Compound, Functional, γ_int [J m⁻²]
Nb deposited on ZnS(110), r²SCAN, 0.144